Computed values

cubic perovskite strontium chromite [Pm-3m, No. 221], double counting: following, kelvin: 600; PBEsol+DMFT at 600 K, paramagnetic; paramagnetic DMFT band gap 0.0 eV; m*/m_band (DMFT) 3.2; Sommerfeld coefficient γ per formula unit from DMFT 25.9 mJ/(mol K²); largest PM-state long-lived site magnetic moment along one axis calculated with DMFT 1.7 Bohr magnetons; largest instantaneous local magnetic moment along one axis from DMFT 2.27 Bohr magnetons